First-principles data

silver zinc phosphate (AgZnPO4) (space group I-4)
functional: r²SCAN
heat of formation: -1.77 eV per atom

LuRh (space group Pm-3m)
functional: r²SCAN, from the optical spectrum
Drude plasma frequency: 5.02 eV

β-GaInO3
functional: DD-r²SCANH with spin-orbit coupling
minimum direct energy gap less the fundamental gap with the dielectric-dependent hybrid DD-r²SCANH: 0.06 eV

NaAlTe2 (space group Pna21)
functional: r²SCAN
dn_avg/dP: 35.42 10⁻³ per GPa
stress-optical constant C_max: 80.93 per TPa
largest longitudinal-mode acousto-optic figure of merit: 23.26 10⁻¹⁵ s³/kg
maximum n⁷p²/(ρv) for Brillouin scattering: 403.2 10⁻⁹ m² s/kg

PdSiSe (space group P2_13)
functional: derived from perturbation theory for the dielectric response (r²SCAN)
largest principal refractive index: 4.93
average Pd BEC: -2.30 e

pyrochlore lutetium pyrogermanate (space group Fd-3m)
functional: HSE
calculated Eg (direct): 5.50 eV

Rh3BaSi2 (space group P6/mmm)
functional: GGA-PBEsol
heat of formation: -0.85 eV per atom

Zn3As2O3Cl6 (space group I-43m)
functional: r²SCAN+rVV10
cell volume per atom: 23.4 Å3/atom